{"compound": "Li₃YS₃", "space_group": "No. 148", "system": "gap: G0W0, wavelength: 193, thickness: 500", "method": "G0W0@r2SCAN", "calculated G₀W₀ quasiparticle gap to which the spectrum is aligned [eV]": 4.85}
{"compound": "Ga4GeAs2Se", "space_group": "I-42m", "method": "AMSET without the carriers' screening of phonons (r2SCAN's bands fitted to HSE06's, with spin-orbit coupling)", "p-type carrier mobility at 600 K computed with AMSET [cm²/Vs]": 71, "maximum p-type power factor at 600 K from AMSET [μW/(cm K²)]": 41.1, "Seebeck coefficient calculated with AMSET at 600 K and a hole concentration of 10¹⁹ cm⁻³ [μV K⁻¹]": 393, "peak p-type ZT at 600 K with an assumed lattice thermal conductivity": 1.04, "AMSET hole mobility along the second-best axis at 600 K [cm²/Vs]": 69, "polar optical phonon scattering rate of holes in the pure crystal at 600 K [per ps]": 41.9}
{"compound": "CdGa₄As₄S", "space_group": "No. 160", "method": "HSE06+D3", "magnetization M [μ_B/atom]": 0.00}
{"compound": "InSiS₃", "space_group": "No. 148", "method": "DD-RSH-CAM with spin-orbit coupling", "calculated DD-RSH-CAM direct–fundamental gap difference Eg,dir − Eg [eV]": 0.75}
{"compound": "YCo₃Ni₂", "space_group": "No. 191", "method": "r²SCAN", "magnetization M [μ_B/atom]": 0.97}
{"compound": "Sc₃Al₅O₁₂", "space_group": "No. 230", "system": "temperature: 300, mass of: Sc, mass: 88.9", "method": "Boltzmann equation in r2SCAN, with Sc's mass set to 88.9", "average frequency-normalised phonon broadening at 300 K from Boltzmann transport in r2SCAN with a modified mass for one element [%]": 2.64, "relative weight of four-phonon processes in the scattering of heat-conducting phonons at 300 K after changing the mass of one atomic species (r2SCAN Boltzmann transport) [%]": 8.6}
{"compound": "RaPtS₂", "space_group": "No. 63", "method": "r2SCAN+U", "G [GPa]": 15, "Young modulus [GPa]": 41}
{"compound": "As₄S₄ (arsenic(II) sulfide)", "space_group": "No. 15", "system": "(2 0 1) face", "method": "r2SCAN+rVV10", "specific surface energy [J m-2]": 0.19}
{"compound": "HfTa₃C₄", "space_group": "No. 221", "method": "r²SCAN", "G [GPa]": 227.7, "Young modulus [GPa]": 551}
{"compound": "CaNi₂Sn", "space_group": "No. 51", "method": "r²SCAN", "mean atomic volume [A^3/atom]": 18.2}
{"compound": "LiCaSn", "space_group": "No. 187", "method": "r²SCAN", "mean atomic volume [A^3/atom]": 25.0}
{"compound": "Ca3Al3NbSi2O14", "space_group": "P321", "method": "r²SCAN", "highest directional κL at 300 K (r2SCAN) [W/m·K]": 2.10}